Simulation summary

Within DFT-PBE, chalcopyrite CuInS₂ (space group I-42d, #122) (+2% (001) biaxial strain) is found to have an out-of-plane strain ε⊥ for the (001) orientation of -2.587 %. Within DFT-PBE, CsPbI₃ (cesium lead iodide) (space group P4/mbm, #127) (-2% (001) biaxial strain) is found to have an out-of-plane strain ε⊥ for the (001) orientation of 1.019 %. La₂ScAlO₆ (lanthanum scandium aluminum oxide) (space group I4/m, #87) (+2% (001) biaxial strain) was studied in DFT-r2SCAN, where its out-of-plane strain ε⊥ for the (001) orientation equals -1.221 %. Within DFT-PBE, CoNi2Cu (space group P4mm) (-1% biaxial strain in the (001) plane) is found to have an out-of-plane strain ε⊥ for the (001) orientation of 1.197 %. Ba2MnVSb4 (space group I-4m2) (+3% biaxial strain in the (001) plane) was studied in DFT-PBEsol (remark: not the ground state), where its out-of-plane strain ε⊥ for the (001) orientation equals -3.077 %. Within DFT-PBEsol, ordered BaHf₀.₂₅Zr₀.₂₅Ti₀.₅O₃ (space group I4/mmm, #139) (+1% (001) biaxial strain) is found to have an out-of-plane strain ε⊥ for the (001) orientation of -0.578 %. rutile MgF₂ (-1.5% (001) biaxial strain) was studied in DFT-PBE, where its out-of-plane strain ε⊥ for the (001) orientation equals 0.973 %. Within rev-vdW-DF2, CuSn₅O₆ (copper tin oxide) (space group P4mm, #99) (+1.2% (001) biaxial strain) is found to have an out-of-plane strain ε⊥ for the (001) orientation of -1.105 %. Within DFT-PBEsol, K₂NiF₄ (potassium nickel fluoride) (space group I4/mmm, #139) (-1.2% (001) biaxial strain) is found to have an out-of-plane strain ε⊥ for the (001) orientation of 0.733 %. Within DFT-PBEsol, chalcopyrite NaPN₂ (space group I-42d, #122) (-1.6% (001) biaxial strain) is found to have an out-of-plane strain ε⊥ for the (001) orientation of 2.026 %. ordered Ge₀.₇₅Sn₀.₂₅Se₀.₈₇₅Te₀.₁₂₅ (space group Pm, #6) (+3% (001) biaxial strain) was studied in DFT-r2SCAN, where its out-of-plane strain ε⊥ for the (001) orientation equals -7.857 %. TlAlH₄ (thallium aluminum hydride) (space group I4/mcm, #140) (+1.5% (001) biaxial strain) was studied in DFT-PBE, where its out-of-plane strain ε⊥ for the (001) orientation equals -1.386 %. Within DFT-PBEsol, Ba₂PbSnO₆ (barium lead tin oxide) (space group P4/mmm, #123) (-0.75% (001) biaxial strain) is found to have an out-of-plane strain ε⊥ for the (001) orientation of 0.418 %. MgPb intermetallic (space group P4/mmm, #123) (+1.2% (001) biaxial strain) was studied in DFT-PBE, where its out-of-plane strain ε⊥ for the (001) orientation equals -0.897 %. Ta₃W₂Cr₃N₄ (tantalum tungsten chromium nitride) (space group P4mm, #99) (-1.2% (001) biaxial strain) was studied in DFT-PBE, where its out-of-plane strain ε⊥ for the (001) orientation equals 0.832 %. MoGeSi (space group P4/mmm, #123) (+1.5% (001) biaxial strain) was studied in DFT-PBEsol, where its out-of-plane strain ε⊥ for the (001) orientation equals -0.587 %.